Computed values

- Ca3Co5AlSi6 (space group Imm2): DFT-r2SCAN net magnetization 0.00 μB per atom
- Sr2SnI3 (space group P-3m1): r2SCAN+rVV10 formation energy from the elements -1.59 eV per atom
- BaLaNbO5 (space group P21/c): DFT-r2SCAN formation energy from the elements -3.33 eV per atom
- InHf3N5 (space group P63/mmc): DFT-r2SCAN mean atomic volume 17.7 Å³ per atom
- Ag2TiSnO6 (space group Pn-3): r2SCAN+rVV10 mean atomic volume 11.3 Å³ per atom
- Ga2RuOS2 (space group Cm): r2SCAN+rVV10 crystallographic density Dx 5.28 g/cc, energy above the convex hull of competing phases 441 meV atom⁻¹, cohesive energy of the solid 4.28 eV per atom, density of states at the Fermi level 0.28 per eV per atom
- Th2ZrNbSb2 (space group Immm): DFT-PBEsol bulk modulus B 110 GPa
- Mg2MnAl3 (space group Pmna): DFT-r2SCAN mean atomic volume 17.3 Å³ per atom
- Co2Be (space group I4/mcm): DFT-r2SCAN formation energy from the elements -0.07 eV per atom
- Cs2MoOCl5 (space group Cmcm): r2SCAN+U+rVV10 bulk modulus B 19 GPa
- CuF2·2H2O (space group Pna21): DFT-HSE06 computed minimum direct energy gap 4.75 eV
- SrMg2O3 (space group Cmcm): DFT-r2SCAN formation energy from the elements -2.68 eV per atom
- SrAlO2F (space group P3): DFT-r2SCAN net magnetization 0.00 μB per atom
- CaMn3Pd2 (space group P6/mmm): DFT-r2SCAN shear modulus G 41 GPa, E 105 GPa
- YPaZr2O8 (space group I-4): DFT-r2SCAN computed minimum direct energy gap 3.79 eV
- LiY4Co3C4 (space group Fmmm): DFT-r2SCAN shear modulus G 50 GPa, E 131 GPa